When an O atom (bonded to 3 In at 2.03 to 2.28 Å) in amorphous InGaZnO4 (cooled at 270 K/ps) (defect-free, quenched sample 8) is calculated with r²SCAN with semicore states (remark: such values missed their lab check; a learned potential made the glass), the ¹⁷O QCC (C_Q) is -3.42 MHz.